{"compound": "gas-phase reaction Hf(CH3O)(MeCp)2(CH3) + HOSiH2OSiH2OH → Hf(OSiH2OSiH2OH)(CH3O)(MeCp)(CH3) + MeCpH", "system": "second reactant: a molecular model of a pair of neighbouring silanols; surface modeled: silica; MeCpH: 1-methylcyclopentadiene", "method": "ωB97X-D3(BJ)", "H-O distance (shorter reacting bond in the second reactant) [Å]": 0.96, "H-O Mayer bond order (shorter reacting bond in the second reactant)": 0.94, "H-O distance (longer reacting bond in the second reactant) [Å]": 0.97}
{"compound": "the transition state of the gas-phase protolysis Ni(dmap)2 + CH3OH → Ni(CH3O)(dmap) + Hdmap", "system": "triplet path; Hdmap: 1-dimethylamino-2-propanol, dmap: 1-dimethylamino-2-propoxide", "method": "ωB97X-V", "r(H–O) for the bond being formed [angstrom]": 1.23, "Mayer bond order of the developing hydrogen–oxygen bond": 0.48}
{"compound": "transition state of the gas-phase reaction Mo(MeCp)(CO)(NO) + Si(OH)(CH3)(OSiH3)2 → MoH(OSi(CH3)(OSiH3)2)(MeCp)(CO)(NO)", "system": "singlet path; second reactant: a molecular model of a silanol beside a methyl; surface modeled: a low-k organosilicate", "method": "ωB97X-D3(BJ)", "H-O distance (breaking bond) [angstrom]": 1.37, "Mayer bond order of the breaking H–O bond": 0.27, "r(Mo–H) for the bond being formed [angstrom]": 1.75, "Mayer bond order of the developing molybdenum–hydrogen bond": 0.46, "r(Mo–O) for the bond being formed [angstrom]": 2.15, "Mayer bond order of the developing molybdenum–oxygen bond": 0.46}
{"compound": "pre-reaction complex of the gas-phase protolysis Nb(CH3O)5 + N2H4 → Nb(NH2NH)(CH3O)4 + CH3OH", "system": "spin-zero state", "method": "ωB97X-D3(BJ)", "separation of the hydrogen and oxygen atoms between which the reaction forms a bond [angstrom]": 2.02, "H-O Mayer bond order (bond formed by the reaction)": 0.03}
{"compound": "the reactant complex of the gas-phase protolysis Si(OCH3)(OH)3 + H2O → Si(OH)4 + CH3OH", "system": "singlet", "method": "ωB97X-D3(BJ)", "separation of the hydrogen and oxygen atoms between which the reaction forms a bond [angstrom]": 1.96, "H-O Mayer bond order (bond formed by the reaction)": 0.04}